HSE06 on r²SCAN geometries (VASP) predicts that Tl solute atom at an B lattice site, coherent TB on (111), in boron monophosphide (space group F-43m) (a rotation twin, charge 0) (remark: not checked against measurements) has a segregation energy (on the site nearest the fault plane, negative if bound) of -0.224 eV.